First-principles data

PET-MAD-S 1.6 (machine-learned potential) gives tetragonal Ca3Ag2Ga (P4/mmm, tetragonal) a lowest Γ-point phonon frequency excluding acoustic modes (imaginary reported as negative) of 65.23 cm⁻¹.